DFT results

compound  space group  case  method  remark  result
Ba2BiH  P4/nmm  -  DFT-HSE06  -  theoretical band gap 1.1 eV
monoclinic Sc$_{2}$Ti$_{2}$O$_{7}$  C2/m, no. 12  (13$\bar{1}$) face  DFT-r2SCAN  -  surface energy 1.2 J/m²
rhombohedral LiGe$_{3}$SbTe$_{5}$  R3m, no. 160  -  Boltzmann equation in r2SCAN+rVV10  -  share of the lattice thermal conductivity that is tunnelling between modes at 300 K by the Boltzmann equation in r2SCAN 24.08 %; ratio of the best direction's lattice thermal conductivity to the worst's at 300 K by the Boltzmann equation in r2SCAN 2.63; lattice thermal conductivity in its worst direction at 300 K by the Boltzmann equation in r2SCAN 0.48 W/(m K); mean width of the phonons, as a share of their frequency, at 300 K by the Boltzmann equation in r2SCAN 5.69 %; mean lattice thermal conductivity in r2SCAN with dispersion forces at 300 K 0.997 W/(m K)
orthorhombic FeSbO$_{4}$  Cmmm, no. 65  -  Boltzmann equation in r2SCAN+U  -  share of the lattice thermal conductivity that is tunnelling between modes at 300 K by the Boltzmann equation in r2SCAN+U 0.80 %; mean width of the phonons, as a share of their frequency, at 300 K by the Boltzmann equation in r2SCAN+U 0.98 %
Ge4TeSe3  Pmn21  -  r2SCAN+rVV10 with independent particles and HSE06's gap, where absorption reaches 1 per μm  by direct transitions alone, 0.10 eV above the indirect gap  photon energy at which absorption reaches 1 per μm 0.99 eV
MgHgCd2S4  I-42m  -  r2SCANh  -  energy of formation -0.9 eV per atom
cubic Y$_{3}$ZrO  Pm$\bar{3}$m, no. 221  -  DFT-r2SCAN  -  net moment 0.0 μB per atom
tetragonal Gd$_{3}$Cu$_{4}$P$_{4}$O$_{2}$  I4/mmm, no. 139  -  r2SCAN+U  -  density 7.27 g/cm³; energy above competing phases -14 meV/atom; states at Fermi level 0.20 per eV per atom
Sr2CaAlO4F  Fmmm  -  DFT-r2SCAN  -  bulk modulus 106 GPa
orthorhombic AuSbSe  Pca2$_{1}$, no. 29  -  r2SCAN+rVV10  -  net moment 0.0 μB per atom
B2 MgPd  -  (111) face  DFT-r2SCAN  -  work function 4.0 eV
tetragonal NdAlGe  I4$_{1}$md, no. 109  -  Boltzmann equation in the hybrid HSE06  without scattering by electrons; metallic, and in good metals electrons carry most of the heat; the lattice part leaves out scattering by electrons, so may be too high  ratio of the best direction's lattice thermal conductivity to the worst's at 300 K by the Boltzmann equation in HSE06 1.16; lattice thermal conductivity in its worst direction at 300 K by the Boltzmann equation in HSE06 6.27 W/(m K); mean lattice thermal conductivity at 300 K by the Boltzmann equation in HSE06 6.92 W/(m K)